{"formula": "hydroxylated α-cristobalite SiO2(101) (single silanols, 4.9 OH/nm²)", "case": "band of the rock of CH3 bonded to C (mixed with the wag of CH2 bonded to C and Si; C-C stretch of CH2 bonded to C and Si; the higher in wavenumber of 2 such; one mode per cell) at the reacting site after the step O-H* + Si(nPr)Cl3 → O-Si(nPr)Cl2* + HCl, cell covering 1.6 square nanometres", "xc": "r2SCAN+rVV10", "remark": "the product may have lower forms", "share of the named motion in the band [%]": 43}